First-principles data

magnesium nickel oxide MgNiO2 (R-3m, no. 166), +2.4% (0001) biaxial strain, out-of-plane dimension fixed by PBEsol -> mean NN distance 2.119 Å, d_min(Ni–first shell) 2.118 Å, distance from nickel to the furthest atom in its first coordination sphere 2.118 Å
CsYTi2O6 (P4/mmm), on the lattice of CsLaTi2O6 by PBE -> mean NN distance 2.140 Å, average Y-site bond length (12 nearest neighbors) 2.685 Å
HfZrGe2O8 (I-4, no. 82), +2% (001) biaxial strain, out-of-plane dimension fixed by PBE -> mean NN distance 1.876 Å, d_min(Zr–first shell) 2.186 Å, distance from zirconium to the furthest atom in its first coordination sphere 2.313 Å
Ge2SiN4 (I-42d, no. 122), -2.25% (100) biaxial strain, out-of-plane dimension fixed by r2SCAN -> mean NN distance 1.747 Å, d_min(Si–first shell) 1.716 Å, distance from silicon to the furthest atom in its first coordination sphere 1.719 Å
sodium bismuth sulfide NaBiS2 (R-3m, no. 166), +1.6% (0001) biaxial strain, out-of-plane dimension fixed by PBEsol -> mean NN distance 2.865 Å, d_min(S–first shell) 2.838 Å, distance from sulfur to the furthest atom in its first coordination sphere 2.949 Å
copper oxide CuO (P4_2/mmc, no. 131), uniaxial strain ∥ [001]: +1.5%, transverse dimensions constant by PBE -> mean NN distance 1.973 Å, d_min(Cu–first shell) 1.973 Å, distance from copper to the furthest atom in its first coordination sphere 1.973 Å
Co-Pt-Ni compound CoPt2Ni (P3m1, no. 156), +3% (0001) biaxial strain, out-of-plane dimension fixed by PBEsol -> mean NN distance 2.535 Å, d_min(Pt–first shell) 2.616 Å, distance from platinum to the furthest atom in its first coordination sphere 2.925 Å
PtRuGeSi (Pm, no. 6), same cell size and shape as PtNiGeSi by PBEsol -> mean NN distance 2.391 Å, average Ru-site bond length (10 nearest neighbors) 2.590 Å
barium hafnium zirconium sulfide Ba2HfZrS6 (P-3m1, no. 164), same cell size and shape as Ba2HfZrSe6 by PBE -> mean NN distance 2.742 Å, average S-site bond length (2 nearest neighbors) 2.582 Å
yttrium scandium aluminum nitride Y2ScAlN4 (R3m, no. 160), shear strain of +1.5% between the [1-100] and [11-20] directions by PBEsol -> mean NN distance 2.255 Å, d_min(Al–first shell) 2.151 Å, distance from aluminum to the furthest atom in its first coordination sphere 2.216 Å
Ru-Co compound RuCo (R-3m, no. 166), same cell size and shape as RuIr by PBEsol -> mean NN distance 2.597 Å, average Co-site bond length (12 nearest neighbors) 2.674 Å
SbVAs2Cl2 (P-6m2, no. 187), same cell size and shape as SbVAs2Br2 by PBE+D3(BJ) -> mean NN distance 2.690 Å, average Cl-site bond length (3 nearest neighbors) 2.915 Å
PtSSe, free-standing 2D crystal, +1% equibiaxial in-plane strain by PBEsol -> mean NN distance 2.436 Å, distance between the outermost atomic planes 2.483 Å, d_min(Pt–first shell) 2.414 Å, distance from platinum to the furthest atom in its first coordination sphere 2.480 Å
titanium tantalum niobium nitride TiTa2NbN4 (P2/m, no. 10), same cell size and shape as ZrTa2NbN4 by PBEsol -> mean NN distance 2.197 Å, average Ti-site bond length (6 nearest neighbors) 2.187 Å
Sn3Ge2SiN8 (C2/m), +2% uniaxial strain along [001], other dimensions held by PBEsol -> mean NN distance 1.998 Å, d_min(N–first shell) 1.951 Å, distance from nitrogen to the furthest atom in its first coordination sphere 2.158 Å
Eu-Bi compound EuBi3 (P4/mmm, no. 123) by PBEsol (remark: doubtful: the k-mesh, or the interpolation on it, may be too coarse) -> mean NN distance 3.462 Å, lattice parameter a 4.896 Å, cell length c 4.975 Å